Calculated properties

At the RPBE ΔSCF on r2SCAN+rVV10 geometries level, an O atom (bonded to C; one of 2 alike) of intact adsorbed CoCp(CO)2 on clean Cu(111) surface (adsorbed at an areal density of 1.14/nm²) (remark: not checked against measurements) shows a core-level O 1s binding-energy shift (relative to O bonded to C in gaseous CoCp(CO)2, after adding the adsorbate-free surface's work function) of -2.59 eV.
At the PBEsol ΔSCF on HSE06 geometries level, an O atom (bonded to 4 Ga at 1.87 to 2.16 Å; 5.4 Å into the β-Ga2O3 from the interface) in a stack of amorphous SiO2 layer on beta-Ga2O3(010) (remark: atoms' shifts narrowly missed their lab check; one small model of the interface) shows an O 1s core-level shift relative to the mean binding energy inside the β-Ga2O3 of 0.13 eV, an initial-state part of the O 1s shift (relative to the mean line inside the β-Ga2O3) of 0.26 eV and a final-state (screening) part of the O 1s shift (relative to the mean line inside the β-Ga2O3) of -0.13 eV.
According to r2SCAN ΔSCF on HSE06 geometries, an O atom (bonded to 3 Hf at 2.05 to 2.08 Å; 4.7 Å into the amorphous HfO2 from the interface) in a stack of a-HfO2-coated a-SiO2 (remark: atoms' shifts narrowly missed their lab check; one small model of the interface) has an oxygen 1s binding energy minus its average over the interior of the amorphous HfO2 layer of -0.43 eV.
According to r2SCAN ΔSCF, a substitutional Ti impurity at the Hf site (Ti_Hf) in monoclinic HfZrO4 [Pc] (polar orthorhombic phase, Hf and Zr in alternate (001) planes, charge 0, atom: O with 1 Hf at 2.08 Å, 2 Zr at 2.09 to 2.21 Å and 1 Ti at 2.41 Å, 2.4 Å from the defect) (remark: such values missed their lab check) has an O 1s binding energy shift with respect to the corresponding site in the pristine bulk of -0.34 eV, an O 1s core-level binding energy shift relative to the average over O sites in the perfect crystal of -0.11 eV, an initial-state component of the oxygen 1s XPS chemical shift, referenced to the same crystallographic site in the defect-free host of -0.22 eV and a final-state contribution to the O 1s core-level shift relative to the same site in the perfect crystal of -0.12 eV.
According to r2SCAN ΔSCF on r2SCAN+rVV10 geometries, an O atom (in C4H10AlO4; bonded to H and O) of the adsorbed product of the step O-AlMe(OiPr)* + O3 → O-AlMe(OCMe2-OOOH)* (earlier: AlMe2(OiPr) monomer binds at O-H and loses Me as CH4) on SiO2(101) (α-cristobalite, single SiOH: 4.9 nm⁻²) (adsorbed at an areal density of 0.61/nm²) (remark: not checked against measurements; the product may have lower forms; less sure, as electrons probably drifted into a level that the hole pulls down) has an O 1s binding energy shift relative to O bonded to O in gas-phase O3 of -2.58 eV and a final-state contribution ΔE_final to the O 1s BE shift from O bonded to a neighboring O in gaseous O3 of -1.27 eV.
According to PBEsol ΔSCF on HSE06 geometries, an O atom (bonded to 2 Si at 1.58 to 1.62 Å with an angle of 137°; 0.8 Å into the amorphous SiO2 from the interface) in a stack of a-Al2O3-coated a-SiO2 (remark: atoms' shifts narrowly missed their lab check; one small model of the interface; includes this model's interface dipole) has an oxygen 1s binding energy minus its average over the interior of the amorphous Al2O3 layer of 1.60 eV, an initial-state (IS) term of the O 1s core-level shift (CLS) with the mean line inside the amorphous Al2O3 taken as zero of 1.05 eV and a final-state contribution to the O 1s core-level shift relative to the mean line inside the amorphous Al2O3 of 0.55 eV.
According to r2SCAN ΔSCF, an O atom (neighbours Zn at 1.96 Å (which has 4 O), In at 2.07 Å (4 O), In at 2.12 Å (6 O), Zn at 2.49 Å (4 O); 2.58 Å from the defect) at interstitial H (charge -1; as H on metal; nearest metals Zn at 1.7 Å, Zn at 1.8 Å, In at 2.1 Å, Zn at 3.1 Å and Zn at 3.7 Å) in amorphous In-Zn oxide (In:Zn = 1:2) (remark: not checked against measurements; a learned potential made the glass; usually not the lowest form at this charge; without the cell's charged background, about 0.2 eV higher per unit of positive charge) has a ΔBE(O 1s) relative to the O mean in the defect-free film of -0.14 eV.
At the r2SCAN ΔSCF on HSE06 geometries level, an O atom (bonded to 2 Si at 1.67 Å and 1 Na at 2.37 Å; bonded to the added Na; 4.3 Å into the amorphous SiO2 from the interface) at interstitial Na (charge +1; 2.9 Å into the amorphous SiO2 from the interface) in a stack of SiO2 on Si3N4 (remark: atoms' shifts narrowly missed their lab check; one small model of the interface) shows an E_B(O 1s, with defect) − E_B(O 1s, same atom without defect) of 1.09 eV.
At the r2SCAN ΔSCF level, a defect pair of a vacant O site and a substitutional As impurity at the Ge site (Va_O–As_Ge) in tetragonal GeO2 (charge +1, atom: O with 1 As at 1.90 Å and 2 Ge at 1.90 to 1.97 Å, 1.9 Å from the defect) (remark: such values missed their lab check) shows an O 1s binding energy shift with respect to the pristine bulk of 0.35 eV, an O 1s BE shift due to initial-state effects, relative to the perfect lattice of 0.57 eV and a ΔE_B(O 1s) due to final-state effects (vs. the pristine host) of -0.22 eV.
According to LAK ΔSCF on r2SCAN geometries, an O atom (neighbours Zn at 1.95 Å (which has 4 O), Zn at 1.97 Å (4 O), In at 2.14 Å (6 O), In at 2.28 Å (6 O)) in am-InGaZnO4 (defect-free, melt-quenched sample 2) (remark: not checked against measurements; a learned potential made the glass) has a ΔBE(O 1s) relative to the O mean in the defect-free film of -0.44 eV.
At the r2SCAN ΔSCF on r2SCAN+rVV10 geometries level, an O atom (bonded to C, and to Ir of the surface) of intact adsorbed acetone on bare Ir(111) (coverage 0.98 per nm²) (remark: not checked against measurements) shows a core-level O 1s binding-energy shift (relative to O bonded to C in gaseous acetone, after adding the adsorbate-free surface's work function) of -0.28 eV, an initial-state part of the O 1s shift (relative to O bonded to C in gaseous acetone, after adding the adsorbate-free surface's work function) of 3.15 eV and a final-state (screening) part of the O 1s shift (relative to O bonded to C in gaseous acetone, after adding the adsorbate-free surface's work function) of -3.43 eV.
According to r2SCAN ΔSCF, an O atom (bonded to 3 Al at 1.76 to 2.03 Å; 2.7 Å from the defect's centre; 5.3 Å into the amorphous Al2O3 from the electrode's outer plane) at interstitial O (3.5 Å into the amorphous Al2O3 from the electrode's outer plane) in a stack of Mo(110)/a-Al2O3/Mo(110) (+6.2 O/nm²) (remark: atoms' shifts narrowly missed their lab check; one small model of the interface; the stack has a lower, rebuilt form; includes a wider rearrangement of the stack) has an E_B(O 1s, with defect) − E_B(O 1s, same atom without defect) of -0.69 eV.
At the HSE06 ΔSCF on r2SCAN geometries level, an O atom (neighbours Ga at 1.82 Å (which has 4 O), Zn at 2.02 Å (5 O), In at 2.14 Å (6 O); 2.63 Å from the defect) at an O vacancy holding one H (charge -1; as H on metal; the missing O was bonded to 1 In, 1 Ga and 1 Zn; nearest metals Zn at 1.9 Å, In at 2.2 Å, Ga at 2.4 Å, Ga at 3.0 Å and Ga at 3.4 Å) in amorphous In-Ga-Zn oxide (In:Ga:Zn = 2:1:1) (remark: not checked against measurements; a learned potential made the glass; metals trap two of the electrons, and in HSE06 such forms are almost never as stable as charge +1; includes a lasting rearrangement of the glass; without the cell's charged background, about 0.2 eV higher per unit of positive charge) shows a ΔBE(O 1s) relative to the O mean in the defect-free film of -0.20 eV.
At the HSE06 ΔSCF on r2SCAN geometries level, interstitial Ag (Ag_i) in monoclinic HfO2 (charge +3, atom: O with 1 Ag at 1.97 Å and 3 Hf at 2.16 to 2.25 Å, 2.0 Å from the defect) (remark: such values missed their lab check) shows an O 1s binding energy shift with respect to the corresponding site in the pristine bulk of 1.66 eV and an O 1s core-level binding energy shift relative to the average over O sites in the perfect crystal of 1.40 eV.
At the HSE06 ΔSCF level, an O atom (bonded to 2 Zr at 2.04 to 2.18 Å and 1 Hf at 2.12 Å; 5.8 Å into the orthorhombic Hf0.5Zr0.5O2 from the interface) in a stack of interface model of orthorhombic Hf0.5Zr0.5O2(100) on a-Al2O3 (remark: atoms' shifts narrowly missed their lab check; one small model of the interface; the alloy is an ordered stand-in) shows an O 1s XPS chemical shift referenced to the mean line in the interior of the orthorhombic Hf0.5Zr0.5O2 of -0.14 eV.
At the HSE06 ΔSCF on r2SCAN geometries level, an O atom (neighbours Zn at 1.96 Å (which has 4 O), Zn at 1.97 Å (4 O), Zn at 1.99 Å (3 O), Zn at 2.02 Å (5 O); 2.98 Å from the defect) at interstitial H (charge -1; as H on metal; nearest metals Zn at 1.7 Å, Zn at 1.8 Å, Zn at 2.6 Å, Zn at 3.3 Å and Zn at 3.3 Å) in amorphous gallium-zinc oxide (1:5 Ga:Zn) (remark: not checked against measurements; a learned potential made the glass; usually not the lowest form at this charge; without the cell's charged background, about 0.2 eV higher per unit of positive charge) shows a ΔBE(O 1s) relative to the O mean in the defect-free film of -0.07 eV.